Simulation summary

According to r2SCAN shifted to the HSE06 gap, Ba3Sc2O5S in P4/mmm, no. 123 has an E_onset (direct absorption, α = 1/μm) of 4.41 eV, a calculated absorption onset energy minus bandgap of 0.58 eV, an E_onset (direct absorption, α = 10/μm) of 5.01 eV, a direct optical absorption coefficient α at λ = 589 nm of 0.00 per μm and an ideal PCE at 0.5 μm absorber thickness (direct transitions only) of 0.0 %.
At the r2SCAN+U level, Rb2Cu3(SeO3)4 in P-1, no. 2 shows a largest spin magnetic moment in an atom-centered sphere of 0.73 μB.
According to DFT-r2SCAN, V12IrGe3 in Pmmm, no. 47 has an electronic DOS at the Fermi energy of 1.06 per eV per atom.
At the DFT-r2SCAN level, BaZr(BO3)2 in R-3 shows a B/G ratio of 2.38, a P-wave velocity VP of 5.90 km s⁻¹, a shear wave velocity of 3.06 km s⁻¹, an average acoustic velocity of 3.43 km s⁻¹, a TD of 432 K and a minimal lattice thermal conductivity (k_min) of 1.2 W m-1 K-1.